Simulation summary

[Mn(C₂H₅NO₂)(OH)(H₂O)₄]²⁺(aq), octahedral, quintet, ligand bound by 1 carboxyl O, protonated at amine N; ligand, in any protonation state: glycinate by ωB97M-V/SMD//B3LYP-D4 with no outer waters -> Wiberg bond order from Mn to the ligand's carboxyl O 0.35, Wiberg bond order from Mn to hydroxide 0.75, lowest Wiberg bond order from Mn to water 0.19, highest Wiberg bond order from Mn to water 0.25